Computed values

Calculations on gaseous CF3CH2 (name: 2,2,2-trifluoroethyl radical) with B2GP-PLYP-D3(BJ)//ωB97X-D3(BJ) (remark: not checked against measurements) yield an ionisation energy (vertical) of 10.73 eV, an adiabatic IE with rearrangement upon ionization of 8.99 eV, a vertical electron affinity (VEA) of 0.91 eV and an anion vertical detachment energy of 1.99 eV.
With r²SCAN+rVV10//rev-vdW-DF2, we obtain for the decomposition of adsorbed SiI₂N(C(CH₃)(NCH₃))(CH₃) to adsorbed SiIN(C(CH₃)(NCH₃))(CH₃) and an adsorbed iodine atom on Si-terminated MnP-type RhSi(011) (lattice parameters b < a < c) (remark: the same calculation in rev-vdW-DF2 missed its lab check; the saddle has no imaginary mode on a rigid slab) a forward activation barrier from the adsorbed reactant of 0.01 eV.